Simulation summary

clean C54 TiSi₂(001) surface, surface Ti atom (bonded to 8 Si, and to 2 C of the adsorbate; level with the adsorbate-free surface's top heavy atom) beside intact adsorbed C2H2, adsorbed at a surface density of 0.64 × 10¹⁴ per cm²
functional: r2SCAN ΔSCF on r2SCAN+rVV10 geometries
remark: its lab check passed, but had no case like this; the thin slab distorts; the surface is metastable, as it has a lower form; its calibration, in a metal, may not carry over
Ti 2p3/2 core-level binding energy relative to EF (calibrated against one experimental peak): 453.69 eV

bare, unpassivated (101) surface of the anatase polymorph of TiO₂, surface Ti atom (bonded to 5 O, and to N of the adsorbate; 0.6 Å below the adsorbate-free surface's top heavy atom; one of 3 alike) beside the adsorbed product of the step Ta(NMe2)5 → Ta(NMe2)4* + NMe2*, adsorbed at a surface density of 0.86 × 10¹⁴ per cm²
functional: HSE06 ΔSCF on r2SCAN+rVV10 geometries
remark: its lab check passed, but had no case like this; its calibration, in a metal, may not carry over; the product may have lower forms; less sure, as electrons probably drifted into a level that the hole pulls down; less sure for a transition metal in a compound
binding energy Eb of the titanium 2p3/2 level with respect to the vacuum level of the surface without adsorbates (calibrated to one measured line): 463.37 eV

hydroxylated monoclinic HfO₂ (-111) facet with 2.3 terminal OH and 2.3 μ-OH groups per nm², Ti atom (in C6H15O3Ti; bonded to 3 O, and to 2 O of the surface) of the adsorbed product of the step O-Ti(OiPr)3* + H2O → O-Ti(OH)(OiPr)2* + iPrOH (earlier: Ti(OiPr)4 binds at O-H and loses OiPr as iPrOH), adsorbed at a surface density of 0.76 × 10¹⁴ per cm²
functional: r2SCAN ΔSCF on r2SCAN+rVV10 geometries
remark: its lab check passed, but had no case like this; its calibration, in a metal, may not carry over; the product may have lower forms; less sure for a transition metal in a compound
binding energy Eb of the titanium 2p3/2 level with respect to the vacuum level of the surface without adsorbates (calibrated to one measured line): 462.51 eV